DFT results

- inverse Heusler CoFe2Ge: MACE-MPA-0 (machine-learned potential) (remark: without LO-TO splitting) ω_max(Γ) 239 cm⁻¹
- Ru4IrRhCo8 [Pm]: PBEsol E_form 0.2 eV per atom